Computed values

| Crystal | Case | Functional | Energy relative to the unstrained cell [meV/atom] | Mean in-plane stress, positive in tension [GPa] |
|---|---|---|---|---|
| 2H-silicon carbide | (0001) in-plane biaxial strain of +1% | SevenNet-l3i5 (machine-learned potential) | 3.246 | 4.891 |